Calculated properties

Compound	Symmetry	Case	Method	Remark	Result
Zr4PtSi	P4/mcc, no. 124	neutral platinum antisite on the zirconium site, 24-atom cell, from the pure elements	HSE06	doubtful: it includes the strain energy of another functional's geometry	defect formation enthalpy ΔHf -0.55 eV
ScNi9Ge2	P4/mmm	Sn substituting for Ge, 1 in 8	AM05	doubtful: it includes the strain energy of another functional's geometry	substitutional energy 0.59 eV